Computed values

* reaction Ti(N(CH3)2)2Cp(NH)* + H* → Ti(N(CH3)2)Cp(NH)* + HN(CH3)2* on N/Ti-terminated TiN(100): optB88-vdW//rev-vdW-DF2 (remark: this method puts whole depositions too far uphill) reaction energy (each species adsorbed separately) -1.17 eV
* CH₃I on hydroxylated α-Al₂O₃(0001) with 15.3 bridging OH per nm², coverage 0.73 per nm², intact: r²SCAN+rVV10 deformation energy of the surface 0.02 eV, deformation energy of the adsorbate 0.01 eV, interaction energy of the deformed adsorbate and surface -0.48 eV, nonlocal dispersion term of the adsorption energy -0.19 eV, zero-point energy change on adsorption 0.01 eV, highest harmonic wavenumber of the adsorbate 3187 cm-1
* Si_2O≡Si• defect near the interface of the La-doped HfO₂/SiO₂/Si(001) stack, 0.5 Å into the Si from interface 1, the upper (001) face of Si against SiO2, total charge 0, reaction: Si• + H2 → Si-H + H: r²SCAN + harmonic transition-state theory (remark: one path at one site in one model; the released atom ends up bonded, not free; may include a change elsewhere in the stack; only H's modes are counted; no tunnelling; the same calculation in HSE06 missed its lab check) kinetic isotope effect on the forward rate, hydrogen over deuterium (at 125 °C) 4.7, kinetic isotope effect on the forward rate, hydrogen over deuterium (at 400 °C) 2.9
* reaction Mo(OH)* → Mo* + OH* on Si-terminated Mo₅Si₃(110): RPBE//rev-vdW-DF2 (remark: an earlier saddle may be higher) activation barrier from the adsorbed reactant 1.19 eV
* interstitial oxygen near the interface between amorphous SiO₂ and amorphous InGaZnO₄ in model 2, 1.1 Å into the amorphous InGaZnO4 from interface 2, bonded to 2 In + 1 Zn at charge +2, bonded to 2 In + 1 Zn at charge -2: TASK (remark: one site in one model; a metastable level in HSE06; the glass itself may hold the carrier; not converged with the cell's size; the same calculation in HSE06 missed its lab check) transition level above valence band of amorphous InGaZnO4 (-1/-2) 0.29 eV
* TiC (titanium carbide) in Fm3̄m, Si diffusion via vacancies, on C's site, paired with a vacancy of C: optB86b-vdW on r²SCAN geometries (remark: not checked against measurements; activation energies built on it missed their lab check) migration barrier (in all three dimensions) 2.25 eV, top of the highest hop in which the guest moves (above the lowest guest-vacancy pair) 1.57 eV
* freestanding Hf₀.₅Zr₀.₅O₂ membrane with (110) faces and 4 cation layers, derived from the tetragonal P42/nmc polymorph, indexed on a 3.6 × 3.6 × 5.2 Å cell, Hf and Zr in alternate planes, with 2 H2O taken up on each face per 26 Å² cell: r²SCAN+rVV10 (remark: not checked against measurements; the bare film was held to its symmetry; sensitive to the arrangement of H) change in ionisation energy from the bare film (from the bulk band edge, mean of both faces) -2.41 eV
* SiH₃OH* → SiH₂OH* + H* on W(110): r²SCAN+rVV10//rev-vdW-DF2 (remark: the same calculation in rev-vdW-DF2 missed its lab check; it probably has a faster way to split) activation barrier from the adsorbed reactant 0.03 eV, energy of the transition state relative to the gas-phase reactant -3.30 eV